rutile-phase TiO₂ containing 1 Gd and 1 Ta in place of Ti atoms per 16 formula units, lowest arrangement found, stress-free, space group Cm, the ideal rutile cell's axes a ≤ b by GGA-PBEsol (remark: not checked against measurements; the rutile cell can't hold a distortion that may lower it; functionals disagree on how polar it is; undoped rutile TiO2 comes out much too soft; includes local shifts around the defects) -> average polar displacement of Ti along a 0.007 angstrom, site-averaged Ti polar displacement δb 0.007 angstrom, polar displacement parallel to c averaged over titanium sites 0.072 angstrom
perovskite-type BaTiO₃ in which cadmium replaces 1 of the barium atoms in 8 formula units, stress-free, space group Amm2, pseudocubic axes a ≤ b ≤ c by GGA-PBEsol (remark: not checked against measurements; functionals give different space groups; includes local shifts around the defects) -> average polar displacement of Ti along a 0.000 angstrom, site-averaged Ti polar displacement δb 0.136 angstrom, polar displacement parallel to c averaged over titanium sites 0.136 angstrom